| Formula | Symmetry | Functional | Semilocal electron affinity [eV] | Semilocal ionisation energy [eV] |
|---|---|---|---|---|
| (001)-oriented SbS2 surface | C2/m, monoclinic | r2SCAN+rVV10 | 3.98 | 5.19 |